First-principles data

the gas-phase silylation MoF6 + Si2Cl6 → Mo(SiCl3)F5 + SiCl3F was studied in ωB97X-D3(BJ), where its r_Mo–Si (new bond in product 1) equals 2.53 Å, its MBO(Mo–Si) for the new bond in the first product equals 0.85, its q_Hirshfeld(Mo) in product 1 equals 0.94 e, its r(Si–F) for the bond formed in the second product equals 1.58 Å, its Mayer bond order of the second product's new silicon–fluorine bond equals 1.18 and its Hirshfeld atomic charge of Si in the second reaction product equals 0.42 e.